First-principles data

Within hybrid DFT (HSE06), cubic CuHfRhZn (#216) is found to have an electronic density of states near the Fermi level (within about 0.4 eV) of 0.518 states/eV per atom. A zinc substitutional on germanium (Zn_{Ge}) in cubic Ge6Ir7Sc4 (#229) (1 out of 12) was studied in DFT (r2SCAN), where its electronic density of states near the Fermi level (within about 0.4 eV) equals 0.404 states/eV per atom.